Simulation summary

| Formula | System | Method | Remark | Result |
|---|---|---|---|---|
| amorphous Al2O3 surface bearing 7.2 OH groups per nm² | reaction [CH3S]* + MoO2Cl2 → Cl* + [CH3S]MoO2Cl at a full inhibitor layer of methanethiol (bound by MeSH + OH* → CH3S* + H2O; 4.5 per nm²), less one molecule per cell,, 1.11 nm² slab cell, gas phase at 10 Pa | transition-state theory on HSE06-D3(BJ)//r²SCAN+rVV10 | not checked against measurements; one patch of a glass that a learned potential made; the slab has a lower form; with estimated vibrations | log10 of the site-normalised net rate (s⁻¹) at 250 °C, parallel reactions not considered 1.8; log10 of the site-normalised net rate (s⁻¹) at 400 °C, parallel reactions not considered 1.8; log10 of the site-normalised net rate (s⁻¹) at 550 °C, parallel reactions not considered 1.2 |
| methylated a-SiO2 slab modeling SiOCH, bearing 2.8 Si-CH3 groups and 1.4 OH groups per nm² | reaction O-[C5H10F3Si]* + Ru(EtCp)2 → O-Ru(EtCp)* + [C5H10F3Si]EtCp (Ru(EtCp)2 = bis(ethylcyclopentadienyl)ruthenium) at a full inhibitor layer of (dimethylamino)dimethyl(3,3,3-trifluoropropyl)silane (bound by SiMe2(C2H4CF3)(NMe2) + H* → SiC5H10F3* + C2H7N; 0.7 per nm²), 1.45 nm² slab cell, gas phase at 10 Pa | transition-state theory on rev-vdW-DF2//r²SCAN+rVV10 | not checked against measurements; a higher saddle may lie on the way; from a constrained structure, not a true saddle; one patch of a glass that a learned potential made; the slab may have a lower form; with estimated vibrations | log10 of the site-normalised net rate (s⁻¹) at 150 °C, parallel reactions not considered -36.7; log10 of the site-normalised net rate (s⁻¹) at 250 °C, parallel reactions not considered -28.9; log10 of the site-normalised net rate (s⁻¹) at 350 °C, parallel reactions not considered -23.7 |
| a-Si3N4 surface bearing 4.3 NH2 groups and 4.3 NH groups per nm² | reaction N-H* + Mo(NtBu)2(NMe2)2 → N-Mo(NtBu)2(NMe2)* + HNMe2 (Mo(NtBu)2(NMe2)2 = bis(tert-butylimido)bis(dimethylamido)molybdenum), 2.33 nm² slab cell, gas phase at 10 Pa | transition-state theory on optB88-vdW//r²SCAN+rVV10 | r2SCAN+rVV10 missed its lab check on sticking probabilities; its edge-sharing tetrahedra may be unusually reactive; one patch of a glass that a learned potential made; the slab has a lower form | log10 of the site-normalised net rate (s⁻¹) at 150 °C, parallel reactions not considered 1.2; log10 of the site-normalised net rate (s⁻¹) at 250 °C, parallel reactions not considered 0.1; log10 of the site-normalised net rate (s⁻¹) at 350 °C, parallel reactions not considered -0.8; log10 of the site-normalised net rate (s⁻¹) at 450 °C, parallel reactions not considered -1.3 |
| bare Ru(0001) | reaction Hf(OtBu)4 → C16H35HfO4* + H* (by C-H scission; Hf(OtBu)4 = tetrakis(tert-butoxo)hafnium) at a full inhibitor layer of bis(dimethylamino)dimethylsilane (bound by SiMe2(NMe2)2 → SiC6H17N2* + ½ H2; 1.9 per nm²), less one molecule per cell,, 1.57 nm² cell, gas at 10 Pa | transition-state theory on optB88-vdW//r²SCAN+rVV10 | not checked against measurements; assumes that the H is carried off; with estimated vibrations | log10 of the site-normalised net rate (s⁻¹) at 150 °C, parallel reactions not considered 3.3; log10 of the site-normalised net rate (s⁻¹) at 250 °C, parallel reactions not considered 3.3; log10 of the site-normalised net rate (s⁻¹) at 350 °C, parallel reactions not considered 2.0 |
| bare molybdenum(110) | reaction C5H7N2* + H2 → IMe + H* at a full inhibitor layer of 1,3-dimethylimidazol-2-ylidene (bound by IMe → C5H7N2* + ½ H2; 2.6 per nm²), 1.54 nm² slab cell, gas phase at 10 Pa | transition-state theory on optB88-vdW//r²SCAN+rVV10 | r2SCAN+rVV10 missed its lab check on layers' densities and losses; a lower path may exist; the loss may only thin the layer; the saddle may be that of another motion | log10 of the site-normalised net rate (s⁻¹) at 150 °C, parallel reactions not considered -15.6; log10 of the site-normalised net rate (s⁻¹) at 250 °C, parallel reactions not considered -9.5; log10 of the site-normalised net rate (s⁻¹) at 350 °C, parallel reactions not considered -6.4; log10 of the site-normalised net rate (s⁻¹) at 450 °C, parallel reactions not considered -4.3 |
| amorphous HfO2 surface bearing 6.7 OH groups per nm² | reaction O-H* + HfCp2Me2 → O-Hf(C5H5)Me2* + CpH (HfCp2Me2 = bis(cyclopentadienyl)dimethylhafnium) at a full inhibitor layer of acetic acid (bound by AcOH + OH* → C2H3O2* + H2O; 6.7 per nm²), less one molecule per cell,, 1.19 nm² slab cell, gas phase at 10 Pa | transition-state theory on r²SCAN+rVV10 | not checked against measurements; a surface atom is drawn up, over an unknown barrier; from a constrained structure, not a true saddle; one patch of a glass that a learned potential made; with estimated vibrations | log10 of the site-normalised net rate (s⁻¹) at 150 °C, parallel reactions not considered -24.1; log10 of the site-normalised net rate (s⁻¹) at 250 °C, parallel reactions not considered -20.0; log10 of the site-normalised net rate (s⁻¹) at 350 °C, parallel reactions not considered -17.2 |
| bare TiN(100) surface | reaction HfCl4 → HfCl3* + Cl* at a full inhibitor layer of acetylacetone (enol) (bound by Hacac → C5H7O2* + ½ H2; 3.4 per nm²), 1.78 nm² slab cell, gas phase at 10 Pa | transition-state theory on optB88-vdW//r²SCAN+rVV10 | not checked against measurements; from a constrained structure, not a true saddle; the product can fall back, so it assumes a further step that takes 1 s; with estimated vibrations | log10 of the site-normalised net rate (s⁻¹) at 150 °C, parallel reactions not considered -15.5; log10 of the site-normalised net rate (s⁻¹) at 250 °C, parallel reactions not considered -15.1; log10 of the site-normalised net rate (s⁻¹) at 350 °C, parallel reactions not considered -14.7 |
| bare tungsten(110) | reaction HfCp2Me2 → Hf(C5H5)2Me* + Me* (HfCp2Me2 = bis(cyclopentadienyl)dimethylhafnium) at a full inhibitor layer of bis(dimethylamino)dimethylsilane (bound by SiMe2(NMe2)2 → SiC4H12N* + C2H6N*; 1.3 per nm²), 1.48 nm² slab cell, gas phase at 10 Pa | transition-state theory on r²SCAN+rVV10 | not checked against measurements; an unconfirmed saddle; the inhibitors move aside, over an unknown barrier; the product can fall back, so it assumes a further step that takes 1 s; with estimated vibrations | log10 of the site-normalised net rate (s⁻¹) at 150 °C, parallel reactions not considered -24.4; log10 of the site-normalised net rate (s⁻¹) at 250 °C, parallel reactions not considered -22.9; log10 of the site-normalised net rate (s⁻¹) at 350 °C, parallel reactions not considered -21.8 |
| bare copper(111) | reaction [C4H9S]* + Ru(EtCp)2 → EtCp* + [C4H9S]Ru(EtCp) (Ru(EtCp)2 = bis(ethylcyclopentadienyl)ruthenium) at a full inhibitor layer of butanethiol (bound by BuSH → C4H9S* + ½ H2; 6.1 per nm²), 1.48 nm² slab cell, gas phase at 10 Pa | transition-state theory on rev-vdW-DF2//r²SCAN+rVV10 | not checked against measurements; a surface atom is drawn up, over an unknown barrier; an inhibitor lifts off the surface, over an unknown barrier; from a constrained structure, not a true saddle; includes a rearrangement of the surface; the final products' energy is unknown; the top may be a constrained point on the way into the layer; with estimated vibrations | log10 of the site-normalised net rate (s⁻¹) at 150 °C, parallel reactions not considered -42.6; log10 of the site-normalised net rate (s⁻¹) at 250 °C, parallel reactions not considered -34.6; log10 of the site-normalised net rate (s⁻¹) at 350 °C, parallel reactions not considered -29.1 |